Crystal; Space group; System; Method; Remark; Result
hafnium nitride HfN; Fm-3m; substrate-free layer, 0.48 nm thick, parallel to the (110) plane, 3-layer slab; RPBE on rescaled r2SCAN geometries; -; DOS at E_F 0.520 states/(eV atom)
intermediate minimum on the potential energy surface for the gas-phase ligand exchange Zr(CH3)2F2 + Al(CH3)3 → Zr(CH3)3F + Al(CH3)2F; -; total spin 0, having both the existing and the new bonds; ωB97M-V//ωB97X-D3(BJ); not checked against measurements; relative enthalpy ΔH at 298 K (isolated reactants taken as zero) -80.0 kJ mol⁻¹